Q: What does DFT-r2SCAN give for CsNaTiO3 in Cmcm (at 600 K)?
A: The frequency below which heat is carried (50%) is 61 cm-1 and the frequency below which heat is carried (90%) is 469 cm-1.